DFT results

We ran r2SCAN+U and PBEsol+U on FeSnOS [P4/nmm] (remark: has imaginary modes) and found that its ε<sub>inf</sub> is 13.2, its refraction index is 3.64, its Δn is 1.092, its R (below E<sub>g</sub>) is 0.323, its α<sub>e</sub> is 14.5 Å³ per formula unit and its maximum polar LO phonon wavenumber is 460 1/cm.